DFT results

## Sc₄SbS₂ (Cmcm)
DFT-r2SCAN results
theoretical density: 4.25 g/cm^3
energy above the convex hull of competing phases: 16 meV/atom
cohesive energy Ec: 5.09 eV per atom
total DOS at the Fermi energy: 0.37 per eV per atom

## cerium molybdenum fluoride (CeMoF₆) (Fm3̄m)
r2SCAN+U results
theoretical density: 3.49 g/cm^3
energy above the convex hull of competing phases: 88 meV/atom

## YAgBi₂ intermetallic (P4/nmm)
r2SCAN+rVV10 results
theoretical density: 9.84 g/cm^3
energy above the convex hull of competing phases: 36 meV/atom
cohesive energy Ec: 3.69 eV per atom
total DOS at the Fermi energy: 0.36 per eV per atom

## palladium copper telluride (Pd₆CuTe) (Fm3̄m)
DFT-r2SCAN results
theoretical density: 11.20 g/cm^3
energy above the convex hull of competing phases: 72 meV/atom
cohesive energy Ec: 3.96 eV per atom
total DOS at the Fermi energy: 0.92 per eV per atom

## BaSrNiWO₆ (F4̄3m)
r2SCAN+U+rVV10 results
theoretical density: 7.40 g/cm^3
energy above the convex hull of competing phases: 11 meV/atom

## Gd3BiO3 (C2/m)
r2SCAN+rVV10 results
theoretical density: 8.92 g/cm^3
energy above the convex hull of competing phases: 5 meV/atom
cohesive energy Ec: 6.43 eV per atom

## silver zinc gallium telluride (AgZnGaTe₃) (C222₁)
r2SCAN+rVV10 results
theoretical density: 5.89 g/cm^3
energy above the convex hull of competing phases: 8 meV/atom
cohesive energy Ec: 2.94 eV per atom

## Sr3(PO4)2 (C2/c)
DFT-r2SCAN results
theoretical density: 3.95 g/cm^3
energy above the convex hull of competing phases: 29 meV/atom
cohesive energy Ec: 5.82 eV per atom
experiment: Sr3(PO4)2 (trigonal, R-3m): density 4.53 g/cm³

## MgIn₇Si₄F₂₄ (P4̄3m)
DFT-r2SCAN results
theoretical density: 3.90 g/cm^3
energy above the convex hull of competing phases: 158 meV/atom
cohesive energy Ec: 4.33 eV per atom

## La₂₈IrPd₁₁ intermetallic (Cm)
DFT-r2SCAN results
theoretical density: 7.10 g/cm^3
energy above the convex hull of competing phases: -3 meV/atom
cohesive energy Ec: 4.60 eV per atom
total DOS at the Fermi energy: 1.01 per eV per atom

## BaAu₂Bi₂ intermetallic (P2₁/m)
r2SCAN+rVV10 results
theoretical density: 11.09 g/cm^3
energy above the convex hull of competing phases: -16 meV/atom
cohesive energy Ec: 3.53 eV per atom
total DOS at the Fermi energy: 0.35 per eV per atom

## inverse Heusler Fe₂CoGa
DFT-r2SCAN results
theoretical density: 8.49 g/cm^3
energy above the convex hull of competing phases: 69 meV/atom
cohesive energy Ec: 4.34 eV per atom
total DOS at the Fermi energy: 0.69 per eV per atom

## CeNiGa intermetallic (Pnma)
DFT-r2SCAN results
theoretical density: 8.11 g/cm^3
energy above the convex hull of competing phases: 26 meV/atom
cohesive energy Ec: 4.40 eV per atom
total DOS at the Fermi energy: 1.18 per eV per atom

## yttrium manganese oxide (Y₂Mn₂O₇) (Fd3̄m)
r2SCAN+U+rVV10 results
theoretical density: 5.49 g/cm^3
energy above the convex hull of competing phases: -58 meV/atom

## alpha-sodium trioxovanadate(V)
r2SCAN+U results
theoretical density: 2.92 g/cm^3
energy above the convex hull of competing phases: -44 meV/atom
experiment: density 2.91 g/cm³ (α, monoclinic, single crystal, calculated from measured cell, X-ray density)

## MnP-type nickel monosilicide
DFT-r2SCAN results
theoretical density: 6.06 g/cm^3
energy above the convex hull of competing phases: -29 meV/atom
cohesive energy Ec: 5.12 eV per atom
total DOS at the Fermi energy: 0.25 per eV per atom
experiment: density 5.86 g/cm³ (B31 (MnP type))